{"formula": "HfVSi₂", "sg": "Pmn2₁, orthorhombic", "xc": "DFT-PBEsol", "computed energy band gap [eV]": 0.0}
{"formula": "LuGa₃O₆", "sg": "Cm, monoclinic", "xc": "HSE06@PBE", "computed energy band gap [eV]": 4.0}